First-principles data

potassium sulfite (P-3m1), Cl_{O} center, on 1 of 18 sublattice sites by PBEsol => net spin magnetization integrated over the cell 1 μB, largest atomic spin magnetic moment 0.173 μB
RbKSr2I6 (R3), Te_{I} center (site 1 of 2), on 1 of 18 sublattice sites by mBJ => net spin magnetization integrated over the cell 1 μB, largest atomic spin magnetic moment 0.482 μB
CuRhSnSe4 (Imma), Cd_{Rh} center, on 1 of 4 sublattice sites by r2SCAN (remark: doubtful) => net spin magnetization integrated over the cell 0.464 μB, largest atomic spin magnetic moment 0.035 μB
Rh2Cu (P-3m1), Co_{Cu} center, on 1 of 9 sublattice sites by r2SCAN (remark: doubtful) => net spin magnetization integrated over the cell 3.913 μB
zirconium trisulfide (P2_1/m), vanadium incorporated on the Zr sublattice, on 1 of 8 sublattice sites by r²SCAN+rVV10 => net spin magnetization integrated over the cell 1 μB, largest atomic spin magnetic moment 1.225 μB
Sr2HfSnO6 (I4/m), In_{Sn} center, on 1 of 4 sublattice sites by mBJ => net spin magnetization integrated over the cell 0.997 μB, largest atomic spin magnetic moment 0.174 μB
monoclinic indium tantalate, Ni_{Ta} center, on 1 of 4 sublattice sites by r2SCAN => net spin magnetization integrated over the cell 1 μB, largest atomic spin magnetic moment 0.368 μB
Ba2LaRuO6 (R-3), Ga_{Ru} center, on 1 of 4 sublattice sites by r2SCAN (remark: not the ground state; doubtful) => net spin magnetization integrated over the cell 7 μB
InAl5As6 (R3), neutral V_{As} center (site 4 of 4), supercell size: 24 atoms by MS1 (remark: doubtful) => net spin magnetization integrated over the cell 1.001 μB
KGaCr2O8 (C2/m), neutral K interstitial, 36-atom cell by r2SCAN => net spin magnetization integrated over the cell 1 μB
MgAl10O16 (R3m), H_{O} center (site 1 of 8), on 1 of 16 sublattice sites by HLE17 => net spin magnetization integrated over the cell 1 μB, largest atomic spin magnetic moment 0.279 μB
ilmenite-type zinc metagermanate (R-3), Ag_{Ge} center, on 1 of 8 sublattice sites by HSE06 => net spin magnetization integrated over the cell 1 μB, largest atomic spin magnetic moment 0.308 μB
Mg2HfSnO6 (R3), vanadium incorporated on the Hf sublattice, on 1 of 4 sublattice sites by r²SCAN-L => net spin magnetization integrated over the cell 1 μB, largest atomic spin magnetic moment 0.977 μB
SO3 (P21/c), Sn substituting for S, 1 in 8 by optB86b-vdW => net spin magnetization integrated over the cell 2 μB, largest atomic spin magnetic moment 0.728 μB
Cs2NaLi3As2 (Pm), Hg substituting for Na, 1 in 4 by r2SCAN => net spin magnetization integrated over the cell 1 μB, largest atomic spin magnetic moment 0.128 μB
Al2PAs (P3m1), neutral V_{P} center (site 2 of 4), supercell size: 64 atoms by PBEsol (remark: doubtful: the moment doesn't fit the electron count, so bands are partly filled on this k-mesh) => net spin magnetization integrated over the cell 0.556 μB, largest atomic spin magnetic moment 0.046 μB
cobalt orthotitanate (Imma), neutral V_{O} center (next to 3 Co and 1 Ti), supercell size: 28 atoms by r²SCAN+rVV10 (remark: not the ground state) => net spin magnetization integrated over the cell 22 μB, largest atomic spin magnetic moment 2.619 μB
MgCd2HgS4 (I-42m), P_{S} center, on 1 of 16 sublattice sites by PBEsol0 (remark: doubtful) => net spin magnetization integrated over the cell 1 μB, largest atomic spin magnetic moment 0.379 μB
K3YCl6 (R-3), neutral Cl_{i} center, supercell size: 30 atoms by MS-B86bl => net spin magnetization integrated over the cell 1 μB, largest atomic spin magnetic moment 0.374 μB
SrGa2S2Se2 (Cccm), neutral V_{Ga} center, supercell size: 42 atoms by PBEsol => net spin magnetization integrated over the cell 1 μB, largest atomic spin magnetic moment 0.275 μB
delafossite LaCuO2 (R-3m), Ti_{Cu} center, on 1 of 8 sublattice sites by PBEsol (remark: doubtful: the moment doesn't fit the electron count, so bands are partly filled on this k-mesh) => net spin magnetization integrated over the cell 1.222 μB, largest atomic spin magnetic moment 0.664 μB
Mg2ScTaO6 (R3), neutral V_{Sc} center, supercell size: 40 atoms by LDA => net spin magnetization integrated over the cell 2.999 μB, largest atomic spin magnetic moment 0.557 μB
TaPtAl (F-43m), neutral Al_{Pt} center, supercell size: 24 atoms by optB86b-vdW => net spin magnetization integrated over the cell 1 μB, largest atomic spin magnetic moment 0.150 μB
CaCu2SiS4 (I-42m), neutral Ca vacancy, 32-atom cell by PBEsol (remark: doubtful) => net spin magnetization integrated over the cell 0.173 μB, largest atomic spin magnetic moment 0.010 μB